First-principles data

Task: estimate the DFT (LDA) result for TiReS2Te2 [P3m1] (remark: doubtful: it includes the strain energy of another functional's geometry).
Answer: ΔHf -0.53 eV atom⁻¹

Q: What does DFT-HSE06 give for ZrSn2S2Se4 [C2/m, #12] (remark: doubtful: it includes the strain energy of another functional's geometry)?
A: The ΔHf is -0.74 eV atom⁻¹.

Q: What does DFT-r2SCAN give for the Y-Ga compound Y2Ga [I4/mmm, #139]?
A: The ΔHf is -0.45 eV atom⁻¹.

Task: estimate the vdW-DF-cx result for CaH4S2Br2 [C2/m, #12].
Answer: ΔHf -0.93 eV atom⁻¹

Task: estimate the SevenNet-0 (machine-learned potential) result for Mg3BN3 [P4/mmm, #123].
Answer: ΔHf -0.90 eV atom⁻¹

Task: estimate the DFT-PBEsol result for RhPS [P213].
Answer: ΔHf -0.84 eV atom⁻¹

Q: What does MACE-MPA-0 (machine-learned potential) give for Y2InSbO7 [Ama2, #40]?
A: The ΔHf is -2.65 eV atom⁻¹.

Task: estimate the DFT (LDA) result for Zr8Si3Ge [P422, #89] (remark: doubtful: it includes the strain energy of another functional's geometry).
Answer: ΔHf -0.82 eV atom⁻¹

Task: estimate the DFT-HSE06 result for the Hf-Ru-Zn compound Hf2RuZn [P4/mmm, #123].
Answer: ΔHf -0.57 eV atom⁻¹

Task: estimate the BLYP result for Nb6RhGa [Pm-3] (remark: doubtful: it includes the strain energy of another functional's geometry).
Answer: ΔHf -0.18 eV atom⁻¹

Q: What does SCAN give for the Ag-Cu compound Ag2Cu [I4/mcm, #140] (remark: doubtful: it includes the strain energy of another functional's geometry)?
A: The ΔHf is 0.12 eV atom⁻¹.

Q: What does DFT-r2SCAN give for the Pd-Zn compound Pd8Zn [I4/mmm, #139]?
A: The ΔHf is -0.17 eV atom⁻¹.

Q: What does DFT-HSE06 give for Cd4S3Te [R3m]?
A: The ΔHf is -0.70 eV atom⁻¹.

Task: estimate the r²SCAN+rVV10 result for Be3MgSeTe3 [R3m, #160].
Answer: ΔHf -0.61 eV atom⁻¹

Q: What does MACE-MPA-0 (machine-learned potential) give for Ge3Sn5 [R3m, #160]?
A: The ΔHf is 0.07 eV atom⁻¹.

Q: What does revTPSS give for Ca4MgTe4S [Immm] (remark: doubtful: it includes the strain energy of another functional's geometry)?
A: The ΔHf is -1.64 eV atom⁻¹.